[r2SCAN+U+rVV10] Ni(BF4)F (P-1), (2-10) facet: surface energy = 0.5 J/m²
[DFT (r2SCAN)] CuPt-ordered Ga2AsP, (11-26) facet: surface energy = 1.0 J/m²
[DFT (r2SCAN)] LiTl11Pa4F32 (Imm2), (111) facet: surface energy = 0.1 J/m²
[DFT (r2SCAN)] Be5Ge2Si3N10 (C222), (111) facet (remark: may be polar): surface energy = 2.8 J/m²
[DFT (r2SCAN)] K3Au2In5 (Ibam), (021) facet: surface energy = 0.3 J/m²
[DFT (PBEsol)] ZrNbNi6 (Pmm2), (021) facet, without spin polarization: surface energy = 2.5 J/m²
[DFT (r2SCAN)] Mo3Zn2N (P4132), (211) facet: surface energy = 2.3 J/m²
[r2SCAN+rVV10] LaCdSb2 (P4/nmm), (112) facet: surface energy = 0.5 J/m²
[DFT (r2SCAN)] 4H-SiC (P63mc), (10-12) surface (remark: may be polar): surface energy = 3.6 J/m² [observed: SiC (hexagonal, P63mc): mean surface energy 3 J/m²]
[DFT (r2SCAN)] LiNiSn (F-43m), (211) facet, without spin polarization: surface energy = 0.7 J/m²
[DFT (r2SCAN)] Sc4Ir7As6 (Im-3m), (110) surface: surface energy = 1.3 J/m²
[DFT (r2SCAN)] Zr36Ni11PbN12 (Pmm2), (011) facet, without spin polarization: surface energy = 1.9 J/m²
[DFT (r2SCAN)] Cs2NaBiO3 (P213), (221) facet (remark: perhaps lowered by a distortion): surface energy = 0.3 J/m²
[r2SCAN+rVV10] Na2CdSe2 (Ibam), (121) facet: surface energy = 0.4 J/m²
[DFT (r2SCAN)] Ta2C (Cmce), (110) facet: surface energy = 3.1 J/m²
[DFT (r2SCAN)] YCo2B2 (I4/mmm), (116) facet, without spin polarization: surface energy = 2.3 J/m²
[r2SCAN+rVV10] Bi6ThTcO8(NO3)8 (Cm), (110) facet (remark: may be polar): surface energy = 0.2 J/m²
[DFT (r2SCAN)] Zr3NbO (Pm-3m), (310) surface: surface energy = 1.9 J/m²
[DFT (r2SCAN)] NiPd3 (P4/mmm), (102) surface: surface energy = 1.6 J/m²
[DFT (r2SCAN)] LiSiB6 (Cmce), (010) surface: surface energy = 2.4 J/m²
[DFT (r2SCAN)] In3GeO6 (Cmc21), (111) surface: surface energy = 0.5 J/m²
[DFT (PBEsol)] Zr4SnB2N2 (P-6m2), (10-12) facet: surface energy = 2.0 J/m²
[DFT (r2SCAN)] Ba2Rh2Cu4P5 (I4/mmm), (105) facet: surface energy = 0.8 J/m²
[DFT (r2SCAN)] Ba6Sr4V6O25 (P1), (001) facet (remark: may be polar): surface energy = 0.6 J/m²
[DFT (r2SCAN)] Si2ON2 (Ima2), (100) facet: surface energy = 2.8 J/m²
[DFT (r2SCAN)] Li2CuAl (F-43m), (100) facet: surface energy = 1.0 J/m²
[DFT (r2SCAN)] Ag7Al7TcHF32 (P1), (001) facet: surface energy = 0.3 J/m²
[DFT (PBEsol)] Zr2Cd3 (R-3m), (01-18) facet: surface energy = 1.1 J/m²
[DFT (r2SCAN)] B3AsP2 (P3m1), (10-10) facet: surface energy = 1.4 J/m²
[DFT (r2SCAN)] SrLa2Al3O9 (P4/mmm), (101) facet: surface energy = 1.3 J/m²
[DFT (PBEsol)] Cu3S2 (R-3m), (0001) facet: surface energy = 0.2 J/m²
[DFT (r2SCAN)] Hf3Tl2C2 (R-3m), (0001) facet: surface energy = 0.5 J/m²